Simulation summary

KAl2GeAs [#62], (001)-oriented surface; r2SCAN+rVV10; IP: 3.04 eV
FeAl3N4 [#186], (10-10)-oriented surface; r2SCAN; IP: 4.97 eV
Ti2GeO6 [P42/mnm], (110) surface; r2SCAN; IP: 7.90 eV
Li2Ag4Te3 [P2/c], (10-2) surface; r2SCAN+D4; IP: 4.45 eV
CdPt3O6 [Cmmm], (021) surface; r2SCAN; IP: 5.66 eV
TlAlO3 [#62], (121)-oriented surface; r2SCAN; IP: 6.71 eV
AlSnF5 [#19], (100)-oriented surface; r2SCAN; IP: 6.85 eV
wurtzite InSb [P63mc], (10-10) surface; r2SCAN; IP: 4.73 eV; vs measured: InSb (F-43m): ionisation energy = 4.77 eV (photothreshold)
Ga3Te2Se [#63], (001)-oriented surface; r2SCAN+rVV10; IP: 5.33 eV
KBaBi [#62], (210)-oriented surface; r2SCAN+rVV10; IP: 3.23 eV
zirconium diiodide [#166], (0001)-oriented surface; r2SCAN+rVV10; IP: 3.59 eV
Zn3Ga9O16 [P-4m2], (001) surface; r2SCAN; IP: 6.05 eV
Be4TeS3 [I-42m], (102) surface; r2SCAN+rVV10; IP: 6.29 eV
LuY2Ga3O9 [#185], (11-20)-oriented surface; r2SCAN; IP: 6.13 eV
GaSiPN4 [#148], (11-20)-oriented surface; r2SCAN; IP: 5.55 eV
Sr2Bi2O5 [#62], (100)-oriented surface; r2SCAN; IP: 5.20 eV